Compound & Space group & System & Theory & Remark & E_vac − E_CBM [eV] & measured \\
\hline
PbBrI & R3m, no. 160 & atomically thin sheet, 2 layers & vdW-DF-cx & doubtful & 3.58 & - \\
boron nitride (BN) & - & C dopant on a N site (C_N) in a sheet, 1 in 16 & DFT-PBE & - & 4.84 & - \\
BaAsBr & Cc & (010) surface, 9.8 Å film & TPSS & doubtful: the cells may differ in a second way, such as a distortion that only some of them made, so their differences needn't come from the stated change & 3.15 & - \\
AlBN2(11-20) surface & R3m, no. 160 & 5.7 Å film & rev-vdW-DF2 & - & 3.03 & - \\
columbite titanium(IV) oxide(100) surface & - & 4.5 Å film & DFT (LDA) & - & 5.13 & TiO2 (phase not stated): electron affinity = 4.1 eV \\
ordered In0.2Ga0.4Al0.4As(100) surface & I-4m2, no. 119 & 4.1 Å film & DFT-PBEsol & - & 3.85 & - \\
LiAlF4 & - & (110) film, about 9 Å thick, with H for the outermost F & DFT-PBE & - & 1.88 & - \\
wolframite-type scandium orthotantalate(001) surface & - & 5.1 Å film & DFT (LDA) & - & 4.35 & - \\
wurtzite gallium monoarsenide(11-20) surface & - & 10.0 Å film & PBE+D4 & - & 3.85 & GaAs (F-43m): electron affinity = 4.07 eV (p-type) \\
BiSbI6 & - & atomically thin sheet & DFT-PBEsol & - & 3.93 & - \\
tetragonal lithium metaborate(110) surface & - & 4.5 Å film & rSCAN & - & 0.76 & - \\
δ-GaSe & P63mc & sheet, 1 layer & HSE06@PBE & - & 3.46 & GaSe (phase not stated): electron affinity = 3.35 eV \\